Simulation summary

1. UPdIn (P31m, no. 157), neutral In-site vacancy, 27 atoms per supercell, pure elements as reference: DFT (PBEsol) formation enthalpy 2.06 eV
2. BaUSi2O8 (Cmcm, no. 63), Ga on the Si site, 1 out of 4: HSE06 hybrid DFT calculated widest band gap in the vicinity of the Fermi level 2.918 eV, calculated energy separation between the highest filled and lowest empty states 0.618 eV, total magnetization of the cell 1 Bohr magnetons, maximum site-projected spin moment 0.343 Bohr magnetons